Calculated properties

Task: estimate the r²SCAN result for alpha-Ga4GeO8 [C2/m] (+1.5% uniaxial strain along [010]).
Answer: longest O–X distance (X = first-shell neighbor) 2.061 Å and average strain perpendicular to the loading direction -0.495 %

Task: estimate the revTPSS result for YIr2Si2 [P4/nmm] (+2.4% uniaxial strain along [001]).
Answer: average DOS within approximately ±0.2 eV of the Fermi level 0.539 states/eV per atom

Task: estimate the HSE06+D3(BJ) result for NbVBr6 [P-31m] (on the lattice of NbVI6).
Answer: maximum atom-resolved spin moment 2.596 μB

Task: estimate the r²SCAN result for Ni2Au2W [C2/m].
Answer: average Au-site bond length (12 nearest neighbors) 2.753 Å

Task: estimate the r²SCAN result for ordered Zr2Te2.5S0.5 [C2/m] (-3% (010) biaxial strain).
Answer: volume per atom 25.7 A^3/atom

Task: estimate the HSE result for tin monosulfide [P21/m] (+3% (010) biaxial strain, out-of-plane dimension fixed).
Answer: computed bandgap energy 1.02 eV
Experimentally, unstrained SnS (phase not stated) has a band gap of 1.1 eV (indirect, bulk).

Q: What does r²SCAN give for ordered CdS0.2Te0.8 [R-3m]?
A: The volume per atom is 26.6 A^3/atom.

Task: estimate the GGA-PBEsol result for MgBe3Ge4P8 [C2] (-2.25% biaxial strain in the (001) plane).
Answer: electron effective mass 0.36 m0

Task: estimate the PBEsol+D3 result for LiZn2GaS4 [I-42m] (-2.4% biaxial strain in the (100) plane, other dimensions held).
Answer: computed bandgap energy 2.59 eV

Q: What does r2SCAN+D3(BJ) give for Mo2WSe6 [P-6m2] (+3% (0001) biaxial strain, out-of-plane dimension fixed)?
A: The electron effective mass is 0.65 m0.

Q: What does r²SCAN give for Ti3Sn3C4Ge2 [P3m1] (pressure: 1 GPa)?
A: The volume per atom is 17.2 A^3/atom.

Task: estimate the r²SCAN result for BiCaSe2Br [C2/m] (+1.5% (001) biaxial strain, out-of-plane dimension fixed).
Answer: electron effective mass 0.32 m0

Task: estimate the SevenNet-l3i5 (machine-learned potential) result for AgCuCe2O2S2 [P21/m].
Answer: volume per atom 17.2 A^3/atom

Q: What does GGA-PBEsol give for tin dioxide [Ama2]?
A: The median optical excitation energy is 7.150 eV.

Q: What does HSE give for Al4Ir5Hf [P4/mmm] (+0.75% [001] uniaxial strain)?
A: The computed bandgap energy is 0.00 eV.

Task: estimate the GGA-PBEsol result for gaspéite (nickel carbonate) (+1% [1-100] uniaxial strain) (remark: not the ground state; doubtful).
Answer: hole effective mass (harmonic mean over directions) 1.896 m0